DFT results

Calculations on a neutral Fe vacancy in FePt (space group Pmma) (32-atom cell, Fe-rich) with SevenNet-0 (machine-learned potential) yield a ΔEf of 1.40 eV.
With HSE06@PBE, we obtain for MgZn7O8 (space group Cm) a calculated width of the largest electronic gap close to EF of 2.870 eV and a calculated energy of the lowest unoccupied state relative to the highest occupied state of 2.870 eV.